Mg₃SeTe₂ (P6̄m2)
functional: LDA
hole effective mass mh* harmonically averaged over directions: 0.389 m_0

CrV₂CSb (Cmcm)
functional: GGA-PBE
largest local spin magnetic moment μ_spin: 1.490 Bohr magnetons

Mg2SnGeO6 (R3)
functional: SevenNet-l3i5 (machine-learned potential)
average volume per atom: 10.9 Å3/atom

Hg₃Zr (Pm3̄m)
functional: SCAN
remark: doubtful
⟨vF⟩: 4.065 10⁵ m/s

Pt₂Co₄RhPd (P2/m)
functional: MACE-MPA-0 (machine-learned potential)
lowest optical-branch frequency at the BZ center (negative for an imaginary mode): 22.25 cm⁻¹

CrGeO₃ (R3̄)
functional: LDA
largest local spin magnetic moment μ_spin: 2.262 Bohr magnetons

VO₂ (P4₂/mnm), lattice parameters set to SnO₂ values
functional: GGA-PBE
average nearest-neighbor distance ⟨dNN⟩: 2.053 Å
⟨dNN⟩ (V site, 6-fold coordination): 2.088 Å

ScLaCoO₄ (I4mm)
functional: GGA-PBEsol
ρ_calc: 6.386 g cm⁻³
average nearest-neighbor distance ⟨dNN⟩: 1.989 Å
a-axis length: 3.683 Å
unit cell dimension c: 11.76 Å
⟨dNN⟩ (Co site, 5-fold coordination): 1.895 Å